First-principles data

| Crystal | Symmetry | Functional | Result |
|---|---|---|---|
| Ti2ON2 | P1 | r2SCAN meta-GGA | E_above_hull 61 meV per atom; cohesive energy (E_coh) 6.49 eV/atom; calculated density 4.43 g/cm3 |
| G-phase Fe16Nb6Si7 | Fm-3m | r2SCAN meta-GGA | calculated bandgap 0.00 eV |
| C10H14BrN3O2 | Cc | r²SCAN+rVV10 | E_f -0.28 eV/atom |
| MnHgO3 | P-1 | HSE06 hybrid DFT | max abs(m) in Mn atomic spheres 2.63 Bohr magnetons |